bare amorphous Al$_2$O$_3$ substrate, surface Al atom (bonded to 4 O; 2.4 Å below the adsorbate-free surface's top heavy atom) beside reacted SiCl4 (split into Cl2Si (on O) and 2 × Cl (on Al)), coverage 0.90 per nm² by PBEsol ΔSCF on r²SCAN+rVV10 geometries (remark: its lab check passed, but had no case like this; one small patch, and a learned potential made the glass; other products may be lower) → core-level Al 2p3/2 binding-energy shift (relative to the substrate's own line) 0.60 eV